Ge5Si5Sn6 (space group P3m1) | GFN1-xTB (tight binding) | G_VRH 22.59 GPa | Hill Young's modulus EH 60.41 GPa | elastic modulus C11 88.53 GPa | elastic modulus C12 49.50 GPa | elastic modulus C13 40.88 GPa | elastic modulus C33 119.3 GPa